Formula & Space group & System & Method & Result \\
\hline
kullerudite (nickel diselenide) & - & (1 0 0) facet, 9.7 Å thick & PBEsol+DMFT & largest local d moment surviving at long times in the paramagnet 0.335 μB; largest instantaneous d-electron local moment 1.090 μB; quasiparticle mass renormalization 1.650 \\
CaV$_2$O$_5$ & P2$_1$/m & Bi-on-Ca substitution, substituted fraction x = 1/4 & PBEsol+DMFT & largest local d moment surviving at long times in the paramagnet 1.212 μB; largest instantaneous d-electron local moment 1.726 μB \\
C14 TaCo2 & P63/mmc & - & PBEsol+DMFT & largest local d moment surviving at long times in the paramagnet 0.359 μB; largest instantaneous d-electron local moment 1.513 μB \\
MgNbOsGa(1 1 0) surface & F-43m & 6.6 Å thick & PBEsol+DMFT & largest local d moment surviving at long times in the paramagnet 0.261 μB; largest instantaneous d-electron local moment 1.780 μB; quasiparticle mass renormalization 1.090 \\